First-principles data

HSE predicts that VNiTe₂ [No. 64] has a calculated band gap of 0.3 eV.
r²SCAN predicts that RhSrGe [No. 198] has a calculated band gap of 0.0 eV.